We ran RPBE//r2SCAN+rVV10 on Si0.5Ge0.5(100)-p(2×2) buckled dimers + 3.3 O/nm² (adsorbed on the bare surface) (1.23 nm² slab cell) (remark: a rebuilt layer, which a real surface needn't reach; one random arrangement of the alloy; r2SCAN+rVV10 missed its lab check on level shifts) and found that its change in the vacuum level from the unmodified surface, with potentials aligned deep in the slab is 0.20 eV.